Simulation summary

With DFT (r2SCAN), we obtain for CaFeOSe (Pnma) a mean spins with what they induce (Fe) of 4 μB.

Calculations on hexagonal strontium manganite (P63/mmc) with DFT (r2SCAN) yield a mean spins with what they induce (Mn) of 2.86 μB.

Calculations on V2RhGa (P4/mmm) with DFT (r2SCAN) (remark: With all its spins parallel, the crystal lies 33 meV per spin above this order in r2SCAN, which is far less than in the model. So its spins don't follow the model, and none of these values can be relied on) yield a mean spins with what they induce (V) of 1.36 μB.

With DFT (r2SCAN), we obtain for Mg14FeVO16 (Pmmm) a mean spins with what they induce (Fe) of 3.88 μB and a mean spins with what they induce (V) of 2.89 μB.

With r2SCAN+rVV10, we obtain for KGdZnSe3 (Cmcm) a mean spins with what they induce (Gd) of 7 μB.

Calculations on BaCoS2 (P21/m) with DFT (r2SCAN) yield a mean spins with what they induce (Co) of 2.66 μB.

With DFT (r2SCAN), we obtain for SrVH2O (I4/mcm) a mean spins with what they induce (V) of 2.9 μB.

With r2SCAN+U, we obtain for SrCoF6 (R-3) a mean spins with what they induce (Co) of 1 μB.

Calculations on VS (vanadium monosulfide) (P-6m2) with DFT (r2SCAN) (remark: With all its spins parallel, the crystal lies 8.7 meV per spin above this order in r2SCAN, which is far less than in the model. So its spins don't follow the model, and none of these values can be relied on) yield a mean spins with what they induce (V) of 0.64 μB.

With r2SCAN+U, we obtain for MgNiCo3O8 (R-3m) a mean spins with what they induce (Ni) of 2 μB and a mean spins with what they induce (Co) of 1 μB.

Calculations on Cs3NaV2Cl9 (C2/m) with r2SCAN+U+rVV10 yield a mean spins with what they induce (V) of 2.5 μB.

Calculations on VTe2 (C2/m) with DFT (r2SCAN) yield a mean spins with what they induce (V) of 1.41 μB.